We ran LAK on a neutral O vacancy defect (Vac<sub>O</sub>) (site 2 of 4) in LuScSi<sub>2</sub>O<sub>7</sub> [C2] (33-atom supercell, referenced to the pure elements) (remark: doubtful: it includes the strain energy of another functional's geometry) and found that its formation energy E<sub>f</sub> is 6.53 eV.